When an unsupported (-111) nanosheet comprising 6 cationic layers of m-HfO2 (P21/c) (with 2 H2O taken up on each face, doped with 1 Ti for Hf per 44 Å² cell, dopants in the outermost cation layer) is calculated with r2SCAN+rVV10 (remark: this method missed its lab check), the E_seg (vs. middle of the film, negative = favorable) is -0.155 eV per Ti.